DFT results

Task: estimate the rigid-ion Morse (force field) result for TiGe3O8 (P3m1) (remark: doubtful: the cell and its end members may not have kept one structure).
Answer: energy of mixing from TiO2 and GeO2 in the P63/mmc structure 2.673 meV/atom